DFT results

Al3PAs2 (space group I-4m2), (100)-oriented surface, 9.9 Å slab by PBE+D3 (remark: doubtful: it includes the strain energy of another functional's geometry) → E_surf 0.95 J m-2
gamma titanium aluminide, (110)-oriented surface, 16.0 Å slab by DFT (PBE) → E_surf 1.64 J m-2
Ni2ZnGa (space group P4/mmm), (110)-oriented surface, 10.1 Å slab by DFT (r2SCAN) (remark: doubtful: it includes the strain energy of another functional's geometry) → E_surf 1.45 J m-2
Rb2CdCl4 (space group I4/mmm), (100) surface, 7.8 Å film by DFT (PBE) (remark: doubtful: it includes the strain energy of another functional's geometry) → E_surf 0.15 J m-2
CoAsP (space group P21), (100)-oriented surface, 15.6 Å slab by DFT (PBE) → E_surf 1.00 J m-2
ilmenite zinc metastannate, (0001)-oriented surface, 9.4 Å slab by PBE+D3 (remark: doubtful: it includes the strain energy of another functional's geometry) → E_surf 0.98 J m-2
ZrPtGe2 (space group Pmn21), (100) surface, 4.1 Å film by PET-OMAD-S (machine-learned potential) → E_surf 1.30 J m-2
hexagonal lanthanum oxide, (0001)-oriented surface, 12.4 Å slab by DFT-LDA (remark: doubtful: it includes the strain energy of another functional's geometry) → E_surf 0.99 J m-2
MnP-type iridium monosilicide, (100)-oriented surface, 13.9 Å slab by r2SCAN+SOC (remark: doubtful: it includes the strain energy of another functional's geometry) → E_surf 2.72 J m-2
Ti2VN3 (space group I4/mmm), (110)-oriented surface, 8.3 Å slab by r2SCAN+rVV10 (remark: doubtful: it includes the strain energy of another functional's geometry) → E_surf 1.69 J m-2
GaAlNP (space group P3m1), (11-20) surface, 3.5 Å film by DFT (PBE) → E_surf 0.29 J m-2
Sc2Pt (space group Pnma), (001)-oriented surface, 4.1 Å slab by DFT (PBE) → E_surf 1.09 J m-2
Li2TaNbO6 (space group R-3), (11-20)-oriented surface, 10.3 Å slab by r2SCAN+D3(BJ)-ATM → E_surf 1.32 J m-2
hexagonal close-packed nickel, (10-10)-oriented surface, 12.9 Å slab by EAM (force field) → E_surf 1.73 J m-2 [experiment: Ni (fcc, Fm-3m): mean surface energy 2.27 J/m² (value for 0 K)]
YbMg2Sb2 (space group P-3m1), (0001)-oriented surface, 14.8 Å slab by r2SCAN+D3(BJ) (remark: doubtful: it includes the strain energy of another functional's geometry) → E_surf 0.74 J m-2
strontium hexaboride (space group Pm-3m), (110)-oriented surface, 5.9 Å slab by DFT (r2SCAN) → E_surf 2.94 J m-2